Simulation summary

compound & case & method & remark & ¹⁴N isotropic hyperfine coupling constant [MHz] & nitrogen-14 anisotropic hyperfine parameter (A∥ − a)/2 [MHz] \\
\hline
beta-silicon nitride & Mg-vacancy pair (MgSi–VN), charge 0, spin 1/2, on the N site with 3 Si at a mean 1.73 Å, about Cs symmetry, nucleus: N with 3 Si at 1.69 to 1.76 Å, 1.69 Å from the atom with the most spin, mean of 2 alike & r²SCAN on HSE06 geometries & this charge is never the stable one; in a test radical the isotropic part was over 25% off the all-electron value & 6.16 & 1.60 \\